Simulation summary

A surface Ti atom (bonded to 5 N, and to O of the adsorbate; 0.1 Å below the adsorbate-free surface's top heavy atom) beside intact adsorbed COS on bare TiN(100) (coverage 0.86 per nm²) was studied in r2SCAN+rVV10, where its shortest bond length Ti-N equals 1.98 Å, its longest bond length Ti-N equals 2.28 Å and its bond length Ti-O (to the adsorbate) equals 2.10 Å.